Crystal; Symmetry; System; Method; Cell volume per atom [A^3/atom]
TaNbC2; P4/nmm; 2 + 2 superlattice; PBEsol; 11.0